Compound; Space group; Theory; Calculated band gap [eV]
CdZnS2; I-42d; HSE06; 2.6